{"formula": "B2Al2NP3", "sg": "C2", "xc": "HSE06 hybrid DFT", "average distance between P and its 2 nearest neighbours [Å]": 2.017}